Computed values

When rhombohedral Ag3VSSe3 (R3m) is calculated with r2SCAN, the enthalpy of formation is -0.4 eV/atom.
We ran r2SCAN on tetragonal LaAlTa2O8 (I-4) and found that its enthalpy of formation is -3.2 eV/atom.